Sc at an interstitial site (Sc_i) in Si (charge 0, spin 3/2, about Td symmetry, nucleus: Sc with 10 Si at 2.50 to 2.79 Å, part of the defect and with the most spin) was studied in hybrid DFT (HSE06) (remark: not checked against measurements; the ground state is unsure; sensitive to the k-mesh), where its CQ(⁴⁵Sc) equals 0.00 MHz.